Task: estimate the HSE06 with spin–orbit coupling result for holes in Ag2PdP2O7 (C2/c).
Answer: Seebeck coefficient at 600 K and a carrier concentration of 1e+18 cm⁻³ 725 μV K⁻¹, Seebeck coefficient at 600 K and a carrier concentration of 1e+19 cm⁻³ 526 μV K⁻¹, Seebeck coefficient at 600 K and a carrier concentration of 1e+20 cm⁻³ 330 μV K⁻¹ and Seebeck coefficient at 600 K and a carrier concentration of 1e+21 cm⁻³ 144 μV K⁻¹

Q: What does r²SCAN with spin–orbit coupling give for p-type conduction in TiBi2O5 (Cmc21, #36)?
A: The Seebeck coefficient at 600 K and a carrier concentration of 1e+18 cm⁻³ is 750 μV K⁻¹, the Seebeck coefficient at 600 K and a carrier concentration of 1e+19 cm⁻³ is 552 μV K⁻¹, the Seebeck coefficient at 600 K and a carrier concentration of 1e+20 cm⁻³ is 357 μV K⁻¹ and the Seebeck coefficient at 600 K and a carrier concentration of 1e+21 cm⁻³ is 180 μV K⁻¹.

Task: estimate the r²SCAN with spin–orbit coupling result for p-type conduction in alpha-TiY2O5.
Answer: Seebeck coefficient at 600 K and a carrier concentration of 1e+18 cm⁻³ 749 μV K⁻¹, Seebeck coefficient at 600 K and a carrier concentration of 1e+19 cm⁻³ 550 μV K⁻¹, Seebeck coefficient at 600 K and a carrier concentration of 1e+20 cm⁻³ 352 μV K⁻¹ and Seebeck coefficient at 600 K and a carrier concentration of 1e+21 cm⁻³ 151 μV K⁻¹

Q: What does r²SCAN with spin–orbit coupling give for p-type conduction in In3AgSb2Te2 (P-4m2, #115) (remark: The undoped crystal's own electrons and holes change the coefficient by 10 μV/K or more up to 10¹⁹ per cm³ at 300 K, up to 10¹⁹ at 600 K and up to 10²⁰ at 900 K, and the second set's often at heavier doping and lower temperature too. Those values, of which some even have their sign reversed, hang on the gap, and on giving electrons and holes the same relaxation time. r2SCAN usually makes a gap too narrow. HSE06 gives these bands a gap of 0.27 eV)?
A: The Seebeck coefficient at 600 K and a carrier concentration of 1e+18 cm⁻³ is -52 μV K⁻¹, the Seebeck coefficient at 600 K and a carrier concentration of 1e+19 cm⁻³ is 129 μV K⁻¹, the Seebeck coefficient at 600 K and a carrier concentration of 1e+20 cm⁻³ is 153 μV K⁻¹ and the Seebeck coefficient at 600 K and a carrier concentration of 1e+21 cm⁻³ is 54 μV K⁻¹.

Q: What does HSE06 with spin–orbit coupling give for conduction electrons in wurtzite BeO (P63mc, #186)?
A: The Seebeck coefficient at 600 K and a carrier concentration of 1e+18 cm⁻³ is -515 μV K⁻¹, the Seebeck coefficient at 600 K and a carrier concentration of 1e+19 cm⁻³ is -319 μV K⁻¹ and the Seebeck coefficient at 600 K and a carrier concentration of 1e+20 cm⁻³ is -140 μV K⁻¹.

Task: estimate the HSE06 with spin–orbit coupling result for electrons in Ge2Sb2S5 (P-3m1).
Answer: Seebeck coefficient at 600 K and a carrier concentration of 1e+18 cm⁻³ -53 μV K⁻¹, Seebeck coefficient at 600 K and a carrier concentration of 1e+19 cm⁻³ -63 μV K⁻¹, Seebeck coefficient at 600 K and a carrier concentration of 1e+20 cm⁻³ -129 μV K⁻¹ and Seebeck coefficient at 600 K and a carrier concentration of 1e+21 cm⁻³ -64 μV K⁻¹

Q: What does r²SCAN with spin–orbit coupling give for conduction electrons in 2H-GaAgO2 (P63/mmc, #194) (remark: The undoped crystal's own electrons and holes change the coefficient by 10 μV/K or more up to 10¹⁸ per cm³ at 900 K, and the second set's often at heavier doping and lower temperature too. Those values hang on the gap, and on giving electrons and holes the same relaxation time. r2SCAN usually makes a gap too narrow. HSE06 gives these bands a gap of 2.05 eV)?
A: The Seebeck coefficient at 600 K and a carrier concentration of 1e+18 cm⁻³ is -459 μV K⁻¹, the Seebeck coefficient at 600 K and a carrier concentration of 1e+19 cm⁻³ is -265 μV K⁻¹ and the Seebeck coefficient at 600 K and a carrier concentration of 1e+20 cm⁻³ is -101 μV K⁻¹.

Task: estimate the r²SCAN with spin–orbit coupling result for p-type conduction in AlNaGe (P4/nmm, #129) (remark: The undoped crystal's own electrons and holes change the coefficient by 10 μV/K or more up to 10²⁰ per cm³ at 300 K, up to 10²¹ at 600 K and up to 10²¹ at 900 K, and the second set's often at heavier doping and lower temperature too. Those values hang on the overlap, and on giving electrons and holes the same relaxation time. r2SCAN can close a real gap. HSE06 gives these bands no gap).
Answer: Seebeck coefficient at 600 K and a carrier concentration of 1e+18 cm⁻³ 51 μV K⁻¹, Seebeck coefficient at 600 K and a carrier concentration of 1e+19 cm⁻³ 52 μV K⁻¹, Seebeck coefficient at 600 K and a carrier concentration of 1e+20 cm⁻³ 60 μV K⁻¹ and Seebeck coefficient at 600 K and a carrier concentration of 1e+21 cm⁻³ 62 μV K⁻¹

Task: estimate the HSE06 with spin–orbit coupling result for p-type conduction in InBiS3 (Pnma, #62).
Answer: Seebeck coefficient at 600 K and a carrier concentration of 1e+18 cm⁻³ 748 μV K⁻¹, Seebeck coefficient at 600 K and a carrier concentration of 1e+19 cm⁻³ 550 μV K⁻¹, Seebeck coefficient at 600 K and a carrier concentration of 1e+20 cm⁻³ 354 μV K⁻¹ and Seebeck coefficient at 600 K and a carrier concentration of 1e+21 cm⁻³ 175 μV K⁻¹

Task: estimate the HSE06 with spin–orbit coupling result for p-type conduction in GeSb2Te4 (R3m, #160).
Answer: Seebeck coefficient at 600 K and a carrier concentration of 1e+18 cm⁻³ 21 μV K⁻¹, Seebeck coefficient at 600 K and a carrier concentration of 1e+19 cm⁻³ 42 μV K⁻¹, Seebeck coefficient at 600 K and a carrier concentration of 1e+20 cm⁻³ 92 μV K⁻¹ and Seebeck coefficient at 600 K and a carrier concentration of 1e+21 cm⁻³ 33 μV K⁻¹

Task: estimate the r²SCAN with spin–orbit coupling result for holes in LiLa2TaO6 (P21/c).
Answer: Seebeck coefficient at 600 K and a carrier concentration of 1e+18 cm⁻³ 833 μV K⁻¹, Seebeck coefficient at 600 K and a carrier concentration of 1e+19 cm⁻³ 635 μV K⁻¹, Seebeck coefficient at 600 K and a carrier concentration of 1e+20 cm⁻³ 437 μV K⁻¹ and Seebeck coefficient at 600 K and a carrier concentration of 1e+21 cm⁻³ 238 μV K⁻¹

Q: What does r²SCAN with spin–orbit coupling give for conduction electrons in C24H20BRb (I-42m, #121)?
A: The Seebeck coefficient at 600 K and a carrier concentration of 1e+18 cm⁻³ is -717 μV K⁻¹, the Seebeck coefficient at 600 K and a carrier concentration of 1e+19 cm⁻³ is -518 μV K⁻¹, the Seebeck coefficient at 600 K and a carrier concentration of 1e+20 cm⁻³ is -320 μV K⁻¹ and the Seebeck coefficient at 600 K and a carrier concentration of 1e+21 cm⁻³ is -122 μV K⁻¹.

Q: What does r²SCAN with spin–orbit coupling give for p-type conduction in CaLi2SiO4 (I-42m, #121)?
A: The Seebeck coefficient at 600 K and a carrier concentration of 1e+18 cm⁻³ is 773 μV K⁻¹, the Seebeck coefficient at 600 K and a carrier concentration of 1e+19 cm⁻³ is 575 μV K⁻¹, the Seebeck coefficient at 600 K and a carrier concentration of 1e+20 cm⁻³ is 381 μV K⁻¹ and the Seebeck coefficient at 600 K and a carrier concentration of 1e+21 cm⁻³ is 210 μV K⁻¹.

Q: What does r²SCAN with spin–orbit coupling give for p-type conduction in sillenite-type TiBi12O20?
A: The Seebeck coefficient at 600 K and a carrier concentration of 1e+18 cm⁻³ is 720 μV K⁻¹, the Seebeck coefficient at 600 K and a carrier concentration of 1e+19 cm⁻³ is 521 μV K⁻¹, the Seebeck coefficient at 600 K and a carrier concentration of 1e+20 cm⁻³ is 325 μV K⁻¹ and the Seebeck coefficient at 600 K and a carrier concentration of 1e+21 cm⁻³ is 147 μV K⁻¹.

Q: What does HSE06 with spin–orbit coupling give for electrons in MgAl2Si2 (P-3m1)?
A: The Seebeck coefficient at 600 K and a carrier concentration of 1e+18 cm⁻³ is -30 μV K⁻¹, the Seebeck coefficient at 600 K and a carrier concentration of 1e+19 cm⁻³ is -30 μV K⁻¹, the Seebeck coefficient at 600 K and a carrier concentration of 1e+20 cm⁻³ is -37 μV K⁻¹ and the Seebeck coefficient at 600 K and a carrier concentration of 1e+21 cm⁻³ is -61 μV K⁻¹.

Task: estimate the r²SCAN with spin–orbit coupling result for p-type conduction in orthorhombic PbCsBr3.
Answer: Seebeck coefficient at 600 K and a carrier concentration of 1e+18 cm⁻³ 742 μV K⁻¹, Seebeck coefficient at 600 K and a carrier concentration of 1e+19 cm⁻³ 544 μV K⁻¹, Seebeck coefficient at 600 K and a carrier concentration of 1e+20 cm⁻³ 347 μV K⁻¹ and Seebeck coefficient at 600 K and a carrier concentration of 1e+21 cm⁻³ 155 μV K⁻¹

Q: What does r²SCAN with spin–orbit coupling give for p-type conduction in VNbO5 (Pnma, #62)?
A: The Seebeck coefficient at 600 K and a carrier concentration of 1e+18 cm⁻³ is 751 μV K⁻¹, the Seebeck coefficient at 600 K and a carrier concentration of 1e+19 cm⁻³ is 552 μV K⁻¹, the Seebeck coefficient at 600 K and a carrier concentration of 1e+20 cm⁻³ is 354 μV K⁻¹ and the Seebeck coefficient at 600 K and a carrier concentration of 1e+21 cm⁻³ is 162 μV K⁻¹.

Q: What does HSE06 with spin–orbit coupling give for electrons in RbNaTiO3 (C2/c)?
A: The Seebeck coefficient at 600 K and a carrier concentration of 1e+18 cm⁻³ is -694 μV K⁻¹, the Seebeck coefficient at 600 K and a carrier concentration of 1e+19 cm⁻³ is -496 μV K⁻¹, the Seebeck coefficient at 600 K and a carrier concentration of 1e+20 cm⁻³ is -302 μV K⁻¹ and the Seebeck coefficient at 600 K and a carrier concentration of 1e+21 cm⁻³ is -128 μV K⁻¹.

Q: What does r²SCAN with spin–orbit coupling give for p-type conduction in Au2ZnO4 (I41/a, #88)?
A: The Seebeck coefficient at 600 K and a carrier concentration of 1e+18 cm⁻³ is 761 μV K⁻¹, the Seebeck coefficient at 600 K and a carrier concentration of 1e+19 cm⁻³ is 563 μV K⁻¹, the Seebeck coefficient at 600 K and a carrier concentration of 1e+20 cm⁻³ is 364 μV K⁻¹ and the Seebeck coefficient at 600 K and a carrier concentration of 1e+21 cm⁻³ is 165 μV K⁻¹.

Q: What does r²SCAN with spin–orbit coupling give for conduction electrons in SnNS (P21/c, #14)?
A: The Seebeck coefficient at 600 K and a carrier concentration of 1e+18 cm⁻³ is -605 μV K⁻¹, the Seebeck coefficient at 600 K and a carrier concentration of 1e+19 cm⁻³ is -408 μV K⁻¹, the Seebeck coefficient at 600 K and a carrier concentration of 1e+20 cm⁻³ is -220 μV K⁻¹ and the Seebeck coefficient at 600 K and a carrier concentration of 1e+21 cm⁻³ is -89 μV K⁻¹.

Q: What does HSE06 with spin–orbit coupling give for conduction electrons in CdKCl3 (Pnma, #62)?
A: The Seebeck coefficient at 600 K and a carrier concentration of 1e+18 cm⁻³ is -472 μV K⁻¹, the Seebeck coefficient at 600 K and a carrier concentration of 1e+19 cm⁻³ is -278 μV K⁻¹ and the Seebeck coefficient at 600 K and a carrier concentration of 1e+20 cm⁻³ is -109 μV K⁻¹.

Q: What does HSE06 with spin–orbit coupling give for electrons in Ag2HgSiSe2S2 (C2)?
A: The Seebeck coefficient at 600 K and a carrier concentration of 1e+18 cm⁻³ is -370 μV K⁻¹, the Seebeck coefficient at 600 K and a carrier concentration of 1e+19 cm⁻³ is -186 μV K⁻¹ and the Seebeck coefficient at 600 K and a carrier concentration of 1e+20 cm⁻³ is -64 μV K⁻¹.

Q: What does r²SCAN with spin–orbit coupling give for conduction electrons in Sn2Cu4Sr (I4/mcm, #140) (remark: The undoped crystal's own electrons and holes change the coefficient by 10 μV/K or more up to 10²¹ per cm³ at 300 K, up to 10²¹ at 600 K and up to 10²¹ at 900 K, and the second set's often at heavier doping and lower temperature too. Those values, of which some even have their sign reversed, hang on the overlap, and on giving electrons and holes the same relaxation time. r2SCAN can close a real gap)?
A: The Seebeck coefficient at 600 K and a carrier concentration of 1e+18 cm⁻³ is -2 μV K⁻¹, the Seebeck coefficient at 600 K and a carrier concentration of 1e+19 cm⁻³ is -2 μV K⁻¹, the Seebeck coefficient at 600 K and a carrier concentration of 1e+20 cm⁻³ is -2 μV K⁻¹ and the Seebeck coefficient at 600 K and a carrier concentration of 1e+21 cm⁻³ is 1 μV K⁻¹.

Q: What does r²SCAN with spin–orbit coupling give for electrons in Bi2TeO6 (Cmce)?
A: The Seebeck coefficient at 600 K and a carrier concentration of 1e+18 cm⁻³ is -486 μV K⁻¹, the Seebeck coefficient at 600 K and a carrier concentration of 1e+19 cm⁻³ is -291 μV K⁻¹, the Seebeck coefficient at 600 K and a carrier concentration of 1e+20 cm⁻³ is -122 μV K⁻¹ and the Seebeck coefficient at 600 K and a carrier concentration of 1e+21 cm⁻³ is -52 μV K⁻¹.

Task: estimate the HSE06 with spin–orbit coupling result for p-type conduction in IrSF (P3m1, #156).
Answer: Seebeck coefficient at 600 K and a carrier concentration of 1e+18 cm⁻³ 622 μV K⁻¹, Seebeck coefficient at 600 K and a carrier concentration of 1e+19 cm⁻³ 424 μV K⁻¹, Seebeck coefficient at 600 K and a carrier concentration of 1e+20 cm⁻³ 232 μV K⁻¹ and Seebeck coefficient at 600 K and a carrier concentration of 1e+21 cm⁻³ 87 μV K⁻¹

Q: What does HSE06 with spin–orbit coupling give for conduction electrons in Sr3CoC3N3 (P63/m, #176)?
A: The Seebeck coefficient at 600 K and a carrier concentration of 1e+18 cm⁻³ is -567 μV K⁻¹, the Seebeck coefficient at 600 K and a carrier concentration of 1e+19 cm⁻³ is -370 μV K⁻¹, the Seebeck coefficient at 600 K and a carrier concentration of 1e+20 cm⁻³ is -184 μV K⁻¹ and the Seebeck coefficient at 600 K and a carrier concentration of 1e+21 cm⁻³ is -58 μV K⁻¹.

Q: What does r²SCAN with spin–orbit coupling give for holes in A-type Pr2O3 (P-3m1)?
A: The Seebeck coefficient at 600 K and a carrier concentration of 1e+18 cm⁻³ is 862 μV K⁻¹, the Seebeck coefficient at 600 K and a carrier concentration of 1e+19 cm⁻³ is 663 μV K⁻¹, the Seebeck coefficient at 600 K and a carrier concentration of 1e+20 cm⁻³ is 466 μV K⁻¹ and the Seebeck coefficient at 600 K and a carrier concentration of 1e+21 cm⁻³ is 275 μV K⁻¹.

Task: estimate the HSE06 with spin–orbit coupling result for holes in LuCuO2 (P63/mmc).
Answer: Seebeck coefficient at 600 K and a carrier concentration of 1e+18 cm⁻³ 837 μV K⁻¹, Seebeck coefficient at 600 K and a carrier concentration of 1e+19 cm⁻³ 639 μV K⁻¹, Seebeck coefficient at 600 K and a carrier concentration of 1e+20 cm⁻³ 440 μV K⁻¹ and Seebeck coefficient at 600 K and a carrier concentration of 1e+21 cm⁻³ 242 μV K⁻¹

Q: What does r²SCAN with spin–orbit coupling give for conduction electrons in ZnAg2GeTe4 (I-4, #82) (remark: The undoped crystal's own electrons and holes change the coefficient by 10 μV/K or more up to 10¹⁸ per cm³ at 600 K and up to 10¹⁹ at 900 K, and the second set's often at heavier doping and lower temperature too. Those values hang on the gap, and on giving electrons and holes the same relaxation time. r2SCAN usually makes a gap too narrow. HSE06 gives these bands a gap of 0.72 eV)?
A: The Seebeck coefficient at 600 K and a carrier concentration of 1e+18 cm⁻³ is -236 μV K⁻¹, the Seebeck coefficient at 600 K and a carrier concentration of 1e+19 cm⁻³ is -284 μV K⁻¹, the Seebeck coefficient at 600 K and a carrier concentration of 1e+20 cm⁻³ is -139 μV K⁻¹ and the Seebeck coefficient at 600 K and a carrier concentration of 1e+21 cm⁻³ is -56 μV K⁻¹.

Task: estimate the r²SCAN with spin–orbit coupling result for p-type conduction in MgBa2B2S6 (C2/m, #12).
Answer: Seebeck coefficient at 600 K and a carrier concentration of 1e+18 cm⁻³ 659 μV K⁻¹, Seebeck coefficient at 600 K and a carrier concentration of 1e+19 cm⁻³ 461 μV K⁻¹, Seebeck coefficient at 600 K and a carrier concentration of 1e+20 cm⁻³ 265 μV K⁻¹ and Seebeck coefficient at 600 K and a carrier concentration of 1e+21 cm⁻³ 87 μV K⁻¹

Task: estimate the HSE06 result for electrons in DyCuSn (P63/mmc).
Answer: Seebeck coefficient at 600 K and a carrier concentration of 1e+18 cm⁻³ -7 μV K⁻¹, Seebeck coefficient at 600 K and a carrier concentration of 1e+19 cm⁻³ -7 μV K⁻¹, Seebeck coefficient at 600 K and a carrier concentration of 1e+20 cm⁻³ -7 μV K⁻¹ and Seebeck coefficient at 600 K and a carrier concentration of 1e+21 cm⁻³ -6 μV K⁻¹

Q: What does r²SCAN with spin–orbit coupling give for p-type conduction in skutterudite CoSb3 (remark: The undoped crystal's own electrons and holes change the coefficient by 10 μV/K or more up to 10¹⁸ per cm³ at 600 K and up to 10¹⁹ at 900 K, and the second set's often at heavier doping and lower temperature too. Those values hang on the gap, and on giving electrons and holes the same relaxation time. HSE06 gives these bands a gap of 0.65 eV)?
A: The Seebeck coefficient at 600 K and a carrier concentration of 1e+18 cm⁻³ is 277 μV K⁻¹, the Seebeck coefficient at 600 K and a carrier concentration of 1e+19 cm⁻³ is 176 μV K⁻¹, the Seebeck coefficient at 600 K and a carrier concentration of 1e+20 cm⁻³ is 141 μV K⁻¹ and the Seebeck coefficient at 600 K and a carrier concentration of 1e+21 cm⁻³ is 94 μV K⁻¹.